DFT results

With PBEsol at r2SCAN's lattice, we obtain for the As_Ga–O_As complex in zinc blende GaAs (charge state -1, Cs symmetry) (remark: may depend on the cell's size and k-points) an average distance between the defect O atom and 2 neighboring Ga atoms of 1.905 Å.